DFT results

[r²SCAN+rVV10] glassy Si₄O₅N₂, reaction Si-N + H2 → Si-H + H-N of one molecule with one Si-N bond, in the product, attacked Si[2O, 2N] on a representative 1.73 Å bond, leaving N[3Si] at 131° and 131° to the bond (remark: a learned potential made the glass; the attacked bond doesn't fully break): Si···N separation of the attacked centre and the leaving atom = 1.95 Å, d(Si–H) between the attacked atom and the attacking atom from the molecule = 1.53 Å, distance between the attacking H of the molecule and the transferred H = 3.25 Å, d(N_leaving–H_transferred) = 1.02 Å